Within OFR2, orthorhombic Sr₂Ba₂PBr₅ (space group Immm, no. 71) (remark: doubtful: it includes the strain energy of another functional's geometry) is found to have a formation energy per atom of -2.19 eV atom⁻¹.

Ta3Mo (space group Immm) was studied in DFT-PBEsol, where its formation energy per atom equals -0.10 eV atom⁻¹.